Simulation summary

Task: estimate the PBEsol result for the band of the bend of SiH bonded to three Si (the higher in wavenumber of 2 such; 2 modes per cell) at the reacting site after the step Si2H6(g) → SiH3* + SiH3* (at two bonded surface atoms (bare Ge and bare Ge)) on otherwise hydrogen-terminated Si(110) surface (1.3 nm² cell) (remark: not checked against measurements; the product may have lower forms).
Answer: infrared intensity (per cell, field normal to the surface) 0.0 km/mol

Task: estimate the ωB97M-V/SMD//B3LYP-D4 result for the aqueous cleavage of the Zn-O bond of Zn(OH)(H2O)2-OZn(OH)(H2O)2 (a cluster model of an oxide of In, Ga, Zn or Sn, such as IGZO or ITO) by HF with H3O⁺ (3 further explicit waters, etchant at 1 mol/L, its parts already together, a path on which the metal first binds the new group) (remark: this method missed its lab check; the metal has fewer neighbors than in many solids, so may react far more easily than its film; the metal may hold too few waters; ωB97M-V's barriers on metals are below measured ones; forms with a further bridge, which can be much lower, were left out).
Answer: Gibbs energy barrier at 25 °C (largest rise from the reactants or any minimum reached first) 26.9 kJ/mol and log10 of the Eyring rate per bond in s⁻¹ (25 °C, 1 mol/L of preassociated etchant) 8.1

Q: What does ωB97M-V//ωB97X-D3(BJ) give for Cl atom loss from gaseous MnCl(CO)3 to form Mn(CO)3 (remark: not checked against measurements)?
A: The bond dissociation energy at 0 K is 4.20 eV.

Q: What does optB88-vdW//r2SCAN+rVV10 give for the reaction C5H13O2Si* + H2O → C5H14O3Si + H* at a full inhibitor layer of trimethoxy(propyl)silane (bound by Si(nPr)(OMe)3 + H* → SiC5H13O2* + CH4O; 2.8 per nm²) on amorphous SiO2 with 4.1 OH/nm² (1.45 nm² cell) (remark: r2SCAN+rVV10 missed its lab check on layers' densities and losses; one patch of a glass that a learned potential made; the slab has a lower form)?
A: The activation barrier (from the adsorbed state) is 1.40 eV, the transition-state energy (relative to the separated reactants) is 0.96 eV, the reaction energy (from the separated reactants to the adsorbed products) is 0.23 eV, the reaction energy (from the separated reactants to the separated products) is 1.29 eV and the desorption energy of the gaseous product is 1.06 eV.

Q: What does ωB97M-V/SMD//B3LYP-D4 with no outer waters give for the water-solvated [Zn(C4H4O6)(H2O)5] complex (octahedral, singlet, ligand bound by 1 carboxyl O, protonated at alcohol O ×2; ligand, in any protonation state: L-tartrate)?
A: The HOMO energy is -9.807 eV, the LUMO energy (may be a diffuse state) is 0.432 eV, the continuum solvation energy is -261.5 kJ/mol and the dipole moment is 23.06 D.

Q: What does r2SCAN+rVV10 on rescaled r2SCAN geometries give for the H–vacancy complex in Ta [Im-3m] (vacancies in equilibrium, under 1 bar of H2, if no compound forms) (remark: not checked against measurements)?
A: The log10 of the solubility in H atoms per host atom (100 °C) is -34.1, the log10 of the solubility in H atoms per host atom (400 °C) is -19.9 and the log10 of the solubility in H atoms per host atom (800 °C) is -13.3.

Task: estimate the r²SCAN result for N-doped amorphous In-Zn-O (one N_O, In:Zn = 1:3) (at an O site originally bonded to Zn at 1.96 Å, Zn at 1.96 Å, Zn at 2.00 Å, Zn at 2.05 Å, Fermi level at the conduction band minimum, against ½N2 and ½O2) (remark: a learned potential made the glass; not checked against measurements, and a related check on crystals missed; a single hole may be bound too weakly; one site in one model).
Answer: formation energy (charge 0) 4.46 eV

Task: estimate the LAK ΔSCF on r2SCAN geometries result for an O atom (neighbours Zn at 1.97 Å (which has 4 O), In at 2.07 Å (5 O), Zn at 2.07 Å (4 O), In at 2.20 Å (5 O)) in amorphous InGaZnO4 (cooled at 270 K/ps) (defect-free, quenched sample 5) (remark: not checked against measurements; a learned potential made the glass).
Answer: core-level O 1s binding-energy shift (relative to its element's mean in the defect-free film) 0.52 eV

Task: estimate the r2SCAN+rVV10//rev-vdW-DF2 result for the (110) surface of PtSi [Pnma] (outer planes as cut: Si/Si/Pt2/Si at depths of 0.0/0.4/1.0/1.5 Å, axes: 5.7 × 3.6 × 6.0 Å) (remark: not checked against measurements).
Answer: surface energy (at mid-range chemical potentials) 1.76 J/m²

Q: What does rev-vdW-DF2 give for N in place of one Mo atom 2.5 Å below the Mo(111) surface (N relaxes off the site) (remark: this method missed its lab check on pure metals; metastable, as a structure with a displaced host atom lies lower)?
A: The substitution energy (N taken from gaseous NH3 minus 3/2 H2, Mo returned to solid Mo) is 2.10 eV and the segregation energy (from the like site 5.2 Å deep, negative if this site is favored) is -0.26 eV.

Q: What does PBEsol ΔSCF on r2SCAN geometries give for an O atom (bonded to 3 Al at 1.78 to 1.91 Å; 3.7 Å into the amorphous Al2O3 from the electrode's outer plane) in a stack of amorphous Al2O3 between W(110) electrodes with 6.2 more O per nm² (remark: atoms' shifts narrowly missed their lab check; one small model of the interface; the stack has a lower, rebuilt form; the oxide's binding energies are probably too high)?
A: The core-level O 1s binding energy (from the Fermi level, calibrated to one measured line) is 531.65 eV.

Task: estimate the LAK on r2SCAN geometries result for an O atom (bonded to 1 In and 2 Zn; 2.89 Å from the defect) at an O vacancy holding two H (charge +2; as one H on metal and a hydroxyl; the missing O was bonded to 4 In; nearest metals In at 2.0 Å, In at 2.1 Å, In at 2.4 Å, In at 2.6 Å and In at 3.5 Å) in amorphous In-Zn-O with In:Zn = 1:1 (remark: such values missed their lab check; a learned potential made the glass).
Answer: quadrupole coupling C_Q of ¹⁷O 3.68 MHz

Q: What does a collision-limit estimate on ωB97M(2)//PBE0-D3(BJ) give for the gas-phase reaction AgCl(py) → AgCl + pyridine (py: pyridine) (remark: not checked against measurements)?
A: The log10 of an upper bound on the high-pressure rate constant in s⁻¹ (200 °C) is 2.3, the log10 of an upper bound on the high-pressure rate constant in s⁻¹ (300 °C) is 5.0 and the log10 of an upper bound on the high-pressure rate constant in s⁻¹ (400 °C) is 6.9.

Task: estimate the B3LYP-D4/C-PCM result for the first intermediate in the aqueous cleavage of the Si-Si bond of SiH2(OH)-SiH2PH2 (a cluster model of phosphorus-doped silicon) by F⁻ (3 further explicit waters, etchant at 1 mol/L, associative path; at this point: adduct).
Answer: Si-Si distance (bond to the leaving group) 2.363 Å, Si-F distance (new bond) 1.892 Å and angle between the new bond and the bond to the leaving group 84 degrees

Q: What does harmonic transition-state theory on rev-vdW-DF2 give for the reaction Rh(C2H4)2(Cp)* → Rh(cyclo[CCHCHCHCH])(C2H4)2* + H* on Rh(111) precovered with 1.9 (Cp) per nm² (1.57 nm² cell) (remark: this method missed its lab check on clean surfaces' barriers; may be too fast, as any rise to the separated fragments isn't counted)?
A: The log10 of the forward rate constant in s⁻¹ (200 °C) is 9.7, the log10 of the forward rate constant in s⁻¹ (300 °C) is 10.3 and the log10 of the forward rate constant in s⁻¹ (400 °C) is 10.8.

Task: estimate the r²SCAN result for the 42 In atoms in amorphous InGaZnO_x (In/Ga/Zn molar ratio 3/1/1) (defect-free, quenched sample 1) (remark: such values missed their lab check, which had only other elements; a learned potential made the glass).
Answer: mean size of the quadrupole coupling C_Q of ¹¹⁵In (over all) 186 MHz, mean size of the quadrupole coupling C_Q of ¹¹⁵In (over the 21 bonded to 5 O) 181 MHz and mean size of the quadrupole coupling C_Q of ¹¹⁵In (over the 20 bonded to 6 O) 184 MHz